Calculated properties

With PBE+D3(BJ), we obtain for rubidium trisulfide (Cmc21, #36) a calculated energy gap of 1.4 eV.